A pair made of Y replacing Ge and Y replacing Ge in alpha-quartz GeO2 in No. 152 (charge 0, atom: O with 1 O at 1.47 Å, 1 Ge at 1.81 Å and 1 Y at 2.52 Å, part of the defect) was studied in r2SCAN ΔSCF (remark: such values missed their lab check; less sure, as charge may have moved towards the hole), where its E_B(O 1s) − E_B(O 1s, perfect crystal) equals 1.72 eV and its final-state term of the O 1s CLS (referenced to the defect-free bulk) equals -0.11 eV.